Simulation summary

We ran LDA on a sheet of VTe2 and found that its net spin moment is 0.00 Bohr magnetons per atom.

We ran r2SCAN on MnFe₂PtNi₈ in P4mm and found that its net spin moment is 1.35 Bohr magnetons per atom.